Computed values

According to PBE+D3(BJ), a freestanding sheet of HfVTe₄ (P2/m) (1L) has an avg. NN distance r_NN of 2.768 Å, a separation of the outermost nuclei along the surface normal of 3.639 Å, a cell parameter a of 3.752 Å and a cell parameter along the b axis of 6.445 Å. According to HSE06@PBE, the (11-20) facet of Ga₃P₂As (P3m1) (t_film = 5.8 Å) has an ionisation energy of 5.7 eV. At the GGA-PBE level, a freestanding sheet of In₆Te₃SeS₂ shows an avg. NN distance r_NN of 2.694 Å, a separation of the outermost nuclei along the surface normal of 5.887 Å, a cell parameter a of 4.187 Å, a cell parameter along the b axis of 21.62 Å, an average distance from Se to its 3 nearest neighbors of 2.681 Å and an average distance from Te to its 3 nearest neighbors of 2.859 Å. According to PET-OMAD-S (machine-learned potential), HfZr₃ (Imm2) has an enthalpy of formation of 0.0 eV per atom. Measurements on Sn (I41/amd) find a mean surface energy of 0.685 J/m² (in Sn vapour, wire stretching). At the SevenNet-l3i5 (machine-learned potential) level, the (100) facet of beta-Sn (I4₁/amd) (t_film = 5.9 Å) shows a surface energy per unit area of 0.2 J/m². At the HSE06@PBE level, a neutral O vacancy defect (VO) (site 2 of 6) in Hf₃ZrO₈ (Pmm2) (periodic cell with 24 atoms) shows a computed largest energy gap near the Fermi level of 3.425 eV and a computed E_gap (HOMO-LUMO) of 1.859 eV. At the GGA-PBEsol level, C₃Si₃N₈ (Pm) shows a cell parameter a of 6.924 Å, a cell parameter along the b axis of 2.669 Å and a c of 7.065 Å. At the r²SCAN+D3(BJ) level, a neutral Cd vacancy (site 2 of 2) in CdZn3O4 (P3m1) (48-atom cell) (remark: doubtful: the moment doesn't fit the electron count, so bands are partly filled on this k-mesh) shows a total spin moment per cell of 1.726 μB and a maximum site-projected spin moment of 0.417 μB. According to GGA-PBEsol, the (010) facet of WMo (Cmmm) (t_film = 8.9 Å) has a vacuum work function of 4.8 eV. At the GGA-PBE level, the (010) surface of HfVSi4 (Amm2) (3.6 Å film) shows an avg. NN distance r_NN of 2.455 Å, an extent of the slab's atomic coordinates along the surface normal of 3.259 Å and a smallest interatomic separation of 2.364 Å. At the GGA-PBE level, Al₃BP₄ (P-43m) shows an atomic volume of 18 Å^3/atom. According to r²SCAN, Mn substituting for Nb (MnNb) in TaNb₂P₃ (P-6m2) (1/8 substitution) has a DOS near E_F (about ±0.4 eV) of 0.281 states/eV per atom, a spin polarization ratio near the Fermi energy of 21.70 %, a total spin moment per cell of 1.829 μB and a maximum site-projected spin moment of 2.990 μB.